DFT results

B2 ScPt (Pm3̄m, #221) by DFT (PBEsol) → ρ_calc 11.49 g cm⁻³, mean NN distance 2.825 angstrom, avg. distance from Pt to its 8 NNs 2.825 angstrom